Simulation summary

formula & symmetry & system & experiment & method & remark & result \\
\hline
monoclinic Sc$_2$InN$_3$ & P2/m & neutral $\mathrm{In_{Sc}}$ (site 1 of 3), cell size N$_{atoms}$ = 24 & - & DFT (PBEsol) & - & calculated maximum bandgap in the neighbourhood of the Fermi energy 1.284 eV; calculated highest occupied to lowest unoccupied eigenvalue gap 1.284 eV \\
monoclinic Mg$_2$Cd$_5$STe$_6$ & Cm & neutral $\mathrm{V_{Te}}$ (site 3 of 6), cell size N$_{atoms}$ = 28 & - & HSEsol & - & calculated maximum bandgap in the neighbourhood of the Fermi energy 1.612 eV; calculated highest occupied to lowest unoccupied eigenvalue gap 1.612 eV \\
Ti12O23Cl & Fmm2 & - & - & HSE06 hybrid DFT & - & calculated maximum bandgap in the neighbourhood of the Fermi energy 2.721 eV; calculated highest occupied to lowest unoccupied eigenvalue gap 0.000 eV \\
hexagonal delafossite ScCuO$_2$ & - & $\mathrm{S_{O}}$, 1-in-16 replacement & undoped ScCuO2 (phase not stated): optical gap = 3.3 eV & PBEsol+U & - & calculated maximum bandgap in the neighbourhood of the Fermi energy 2.235 eV; calculated highest occupied to lowest unoccupied eigenvalue gap 2.235 eV \\
monoclinic LaAlTa$_2$O$_8$ & Cm & $\mathrm{F_{O}}$ (site 4 of 8), with 3.12% fluorine & - & HSE06 hybrid DFT & - & calculated maximum bandgap in the neighbourhood of the Fermi energy 4.820 eV; calculated highest occupied to lowest unoccupied eigenvalue gap 0.000 eV \\
monoclinic ScBi$_2$S$_4$Br & C2/m & $\mathrm{I_{Br}}$, 1-in-6 replacement & - & DFT (PBEsol) & doubtful: it relaxed to a cell whose proportions differ from the given one's by over 8% & calculated maximum bandgap in the neighbourhood of the Fermi energy 1.618 eV; calculated highest occupied to lowest unoccupied eigenvalue gap 1.618 eV \\
chalcopyrite ZnSiP$_2$ & - & $\mathrm{Pb_{Si}}$, 1-in-8 replacement & undoped ZnSiP2 (chalcopyrite, I-42d): band gap = 2.07 eV (pseudodirect) & HSE06 hybrid DFT & - & calculated maximum bandgap in the neighbourhood of the Fermi energy 1.861 eV; calculated highest occupied to lowest unoccupied eigenvalue gap 1.861 eV \\
monoclinic Na$_2$AcSbTe$_4$ & P2/m & - & - & HSE06 hybrid DFT & - & calculated maximum bandgap in the neighbourhood of the Fermi energy 1.268 eV; calculated highest occupied to lowest unoccupied eigenvalue gap 1.268 eV \\
monoclinic La$_3$NTe$_3$ & C2/m & $\mathrm{P_{Te}}$ (next to 5 La and 1 Te), with 8.33% phosphorus & - & revM11 & - & calculated maximum bandgap in the neighbourhood of the Fermi energy 5.816 eV; calculated highest occupied to lowest unoccupied eigenvalue gap 5.816 eV; cell spin magnetic moment 1 Bohr magnetons; largest local spin magnetic moment μ$_{spin}$ 0.247 Bohr magnetons \\
orthorhombic MoBr$_3$ & Pmmn & - & - & HISS & - & calculated maximum bandgap in the neighbourhood of the Fermi energy 3.814 eV; calculated highest occupied to lowest unoccupied eigenvalue gap 3.814 eV; largest local spin magnetic moment μ$_{spin}$ 2.287 Bohr magnetons \\
chalcopyrite-type CuPN$_2$ & - & $\mathrm{As_{P}}$, 1-in-10 replacement & - & HSE06 hybrid DFT & - & calculated maximum bandgap in the neighbourhood of the Fermi energy 3.338 eV; calculated highest occupied to lowest unoccupied eigenvalue gap 3.338 eV \\
trigonal Hf$_2$Sn$_3$S$_4$Se$_6$ & P3m1 & - & - & HSE06+D3(BJ) & - & calculated maximum bandgap in the neighbourhood of the Fermi energy 1.123 eV; calculated highest occupied to lowest unoccupied eigenvalue gap 1.123 eV \\
rhombohedral Rb$_5$CuSb$_2$ & R$\bar{3}$m & $\mathrm{Ba_{Rb}}$ (next to 8 Rb and 6 Sb), 1-in-20 replacement & - & SG4 & - & calculated maximum bandgap in the neighbourhood of the Fermi energy 0.603 eV; calculated highest occupied to lowest unoccupied eigenvalue gap 0.000 eV \\
monoclinic Ag$_3$In$_2$GaSe$_6$ & C2 & neutral $\mathrm{In_{Ag}}$ (site 1 of 4), cell size N$_{atoms}$ = 24 & - & MS2 & - & calculated maximum bandgap in the neighbourhood of the Fermi energy 0.372 eV; calculated highest occupied to lowest unoccupied eigenvalue gap 0.372 eV \\
monoclinic Y$_2$ZnO$_4$ & C2/m & - & - & r²SCAN+D3(BJ)-ATM & - & calculated maximum bandgap in the neighbourhood of the Fermi energy 3.562 eV; calculated highest occupied to lowest unoccupied eigenvalue gap 3.562 eV \\
6H-SiC & P6$_3$mc & $\mathrm{Ge_{C}}$ (site 1 of 3), with 4.17% germanium & undoped SiC (6H, P63mc): band gap = 3.02 eV (0 K, indirect) & HSE06 hybrid DFT & doubtful: the cell isn't fully relaxed & calculated maximum bandgap in the neighbourhood of the Fermi energy 1.165 eV; calculated highest occupied to lowest unoccupied eigenvalue gap 1.165 eV \\